* ThB2C [R-3m]: r2SCAN net magnetization 0.00 Bohr magnetons per atom
* Bi1 Cl4 O4 Sc3 [P4mm]: r2SCAN+rVV10 net magnetization 0.00 Bohr magnetons per atom
* Be4 F1 Mn1 N4 [I-4]: r2SCAN+rVV10 net magnetization 0.20 Bohr magnetons per atom
* Al2 Eu1 Lu2 Zn1 [I4/mmm]: r2SCAN net magnetization 0.00 Bohr magnetons per atom
* Al16 Co7 Zr6 [Fm-3m]: r2SCAN (remark: the magnetic order is undecided) net magnetization 0.25 Bohr magnetons per atom
* BiMnO3 [Cc]: r2SCAN+U net magnetization 0.80 Bohr magnetons per atom; vs experiment: BiMnO3 (phase not stated): saturation moment per atom 0.72 μB (bulk, low temperature, per perovskite unit cell)
* Tl2PtF6 [P-3m1]: r2SCAN net magnetization 0.00 Bohr magnetons per atom
* Bi1 Li1 O2 [Ibam]: PBE net magnetization 0.00 Bohr magnetons per atom
* Be2 Cr3 Cu1 O12 [C2]: PBE net magnetization 0.06 Bohr magnetons per atom
* Ni3 Si4 Zr2 [Cmce]: PBE net magnetization 0.00 Bohr magnetons per atom
* Bi1 Ca1 F6 Rb1 [P-6]: r2SCAN net magnetization 0.00 Bohr magnetons per atom
* Zr2Sn2Se5S [Pmn21]: HSE06+D3 net magnetization 0.00 Bohr magnetons per atom
* Ba2BiTaO6 [C2/m]: HSE06 net magnetization 0.00 Bohr magnetons per atom
* Eu1 Pt1 Si1 [Pnma]: r2SCAN net magnetization 0.00 Bohr magnetons per atom
* La2 Lu3 P4 [R-3m]: PBE net magnetization 0.00 Bohr magnetons per atom
* barium iron niobate [Fm-3m]: r2SCAN net magnetization 0.00 Bohr magnetons per atom